DFT results

At the r²SCAN+U level, Ni2CoMoO6 in R3 shows a computed E_g of 1.8 eV.